Calculated properties

## (100) tetragonal CaAgCoAs<sub>2</sub> surface [#119], slab thickness = 4.1 Å
PBEsol results
surface energy per unit area: 0.7 J m⁻²

## orthorhombic GaAlPSb [#17]
PBEsol results
formation energy from the elements: -0.2 eV per atom

## (11-20) hcp lutecium surface, slab thickness = 5.3 Å
PBE results
computed band gap: 0.0 eV
expt.: bulk Lu (P63/mmc): band gap = 0 eV (a metal, no gap)

## monoclinic In<sub>8</sub>Al<sub>4</sub>P<sub>10</sub>SbAs [#8]
PBEsol results
average volume per atom: 24 Å^3/atom

## (11-20) hexagonal PdAg<sub>3</sub> surface [#187], slab thickness = 5.6 Å
PBEsol results
mean density of states in a window of roughly ±0.2 eV centred on E<sub>F</sub>: 0.463 states/eV per atom

## cubic ordered GaAs<sub>0.75</sub>P<sub>0.25</sub> [#215], neutral vacancy on the As sublattice, 32-atom simulation cell, with respect to the elemental phases
PBEsol results
formation energy: 3.3 eV

## SnSi2Ge3 [P3m1], neutral Ge-on-Sn antisite (site 1 of 2), 48-atom cell, from the pure elements
PBEsol results
formation energy: -0.3 eV

## TaNb3Ru4 [Cmmm], (010) surface, 11.9 Å film
r2SCAN results
vacuum work function: 4.4 eV

## monoclinic HfTi<sub>5</sub>N<sub>6</sub> [#10]
PBEsol results
unit cell dimension a: 5.224 angstrom
b lattice parameter: 3.019 angstrom
c-axis lattice parameter: 7.367 angstrom
angle β between the conventional lattice vectors a and c: 90.02 degrees

## (110) orthorhombic BPC<sub>2</sub> surface [#17], slab thickness = 14.3 Å
HSE06@PBE results
computed band gap: 0.9 eV

## hexagonal TaMoS<sub>4</sub> [#187], Re replacing Mo, 1-in-4 doping, with -1.2% equibiaxial strain parallel to (0001)
PBE+D3(BJ) results
substitution energy: 1.3 eV

## CsInO2 [P63/mmc], (11-20) surface, 5.1 Å film
LAK results
remark: doubtful: it includes the strain energy of another functional's geometry
surface energy per unit area: 0.5 J m⁻²